Computed values

We ran WC on a (100) film of HfPd2Au6 (thickness: approx. 12 Å, indexing: ordered cell) and found that its work function φ is 4.7 eV.

When the orthorhombic TaV2Si6(001) surface in C222 (12.8 Å thick film) is calculated with DFT-HSE06, the work function φ is 4.3 eV.

When the tetragonal CoPt2(110) surface in I4/mmm (7.6 Å thick film) is calculated with DFT-r2SCAN, the work function φ is 5.2 eV.

When the rhombohedral BaAuGa2(11-20) surface in R-3m (8.8 Å thick film) is calculated with TM, the work function φ is 2.9 eV.

When the rhombohedral BaNiCu2(11-20) surface in R-3m (8.3 Å thick film) is calculated with vdW-DF3-opt1, the work function φ is 3.1 eV.

We ran MS-B86bl on the hexagonal MnPtGe(11-20) surface in P-6m2 (8.5 Å thick film) and found that its work function φ is 4.6 eV.

When the monoclinic Mn2Ni4Zn3(001) surface in C2/m (14.7 Å thick film) is calculated with DFT-r2SCAN, the work function φ is 4.3 eV.

When the hexagonal Mg3Y3Zn2Al(10-10) surface in P-62m (6.6 Å thick film) is calculated with DFT-PBEsol, the work function φ is 3.2 eV.

When the (110) surface of Ni4AgAl5 in P4/mmm (4.1 Å film) is calculated with DFT-r2SCAN, the work function φ is 4.8 eV.

We ran DFT-PBEsol on the monoclinic La3RuTe(010) surface in C2/m (4.3 Å thick film) and found that its work function φ is 2.5 eV.

We ran DFT-HSE06 on the tetragonal MgMnAu2(110) surface in P4/mmm (9.1 Å thick film) and found that its work function φ is 4.2 eV.

We ran WC on the trigonal AuInBi(11-20) surface in P3m1 (7.0 Å thick film) and found that its work function φ is 4.2 eV.

We ran HSE12s on the tetragonal Y3ScIn4(110) surface in P4/mmm (5.1 Å thick film) and found that its work function φ is 3.6 eV.

We ran vdW-DF2 on a sheet of tetragonal V2S in P4/nmm (3-layer stack) and found that its work function φ is 4.6 eV.

When a neutral Te-on-Se antisite in a sheet of ZrSeTe (48-atom cell) is calculated with BEEF-vdW, the work function φ is 5.1 eV.

When the tetragonal Pt5PdCu4(110) surface in P4/mmm (7.7 Å thick film) is calculated with DFT-HSE06, the work function φ is 5.2 eV.